Calculated properties

Crystal; Space group; Case; Functional; Remark; Result
(11-20) PbMn2Cl6 surface; P-31m; d_slab = 6.4 Å; r²SCAN+rVV10; -; electron affinity 3.51 eV
Co5B2P; Fmmm; iron-on-cobalt substitution (4-fold site), substituted fraction x = 1/20; PBEsol+DMFT; -; "largest lasting moment of a d shell in the paramagnet 1.548 μB; largest instantaneous moment of a d shell 2.187 μB"
BaSr8As6; R-3; neutral strontium-site vacancy (12-fold site), 30 atoms per supercell; DFT-r2SCAN; -; "theoretical widest gap near the Fermi level 1.060 eV; theoretical gap between filled and empty levels 0.000 eV"
CaCu2Si; P6_3/mmc; -; DFT-r2SCAN; -; density of states within about 0.2 eV of the Fermi level 0.346 states/eV per atom
Ag2HfS2Te; C2/m; -; DFT-PBEsol; -; formation energy -0.66 eV per atom
Ta2MoAlN2; P4/nmm; neutral aluminum-site vacancy, 48-atom supercell, elemental reference states; r²SCAN+D3(BJ); doubtful; formation energy -0.26 eV
Rb2TeCl2Br4; I4/m; (101) surface, 18.3 Å film; rev-vdW-DF2; -; electron affinity 4.05 eV
Ca6HfS8; Fm-3m; neutral sulfur-site vacancy (6-fold site), 30-atom supercell, elemental reference states; DFT (LDA); doubtful: it includes the strain energy of another functional's geometry; formation energy 5.11 eV